Calculated properties

* clean α-Al2O3(0001) slab, surface Al atom (bonded to 3 O, and to O of the adsorbate; 0.5 Å above the adsorbate-free surface's top heavy atom) beside intact adsorbed HCHO, coverage 0.73 per nm²: r2SCAN ΔSCF on r2SCAN+rVV10 geometries (remark: its calibration, in a metal, may not carry over) Al 2p3/2 binding energy (referenced to the vacuum level of the adsorbate-free surface, calibrated to one measured line) 78.51 eV